According to r2SCAN+rVV10, Hf(NMe2)4 adsorbed on bare InP(110) (coverage 0.68 per nm², intact) has a shortest bond from adsorbate Hf to surface P of 2.84 Å, a shortest bond from adsorbate N to surface In of 2.29 Å, a largest change in Hf-N bond length on adsorption of 0.160 Å and a largest change in C-N bond length on adsorption of 0.028 Å.